DFT results

According to r2SCAN+rVV10, a surface Si atom (bonded to 3 Ge, and to N of the adsorbate; 0.4 Å below the adsorbate-free surface's top heavy atom) beside reacted SiMe2(NMe2)2 (split into C4H12NSi (on Ge and Si) and C2H6N (on Si)) on bare Si0.5Ge0.5(100) in the p(2×2) buckled-dimer reconstruction (surface concentration Γ = 0.82 nm⁻²) (remark: one random arrangement of the alloy; other products may be lower) has a shortest bond length Si-Ge of 2.38 Å, a longest bond length Si-Ge of 2.46 Å and a bond length Si-N (to the adsorbate) of 1.74 Å.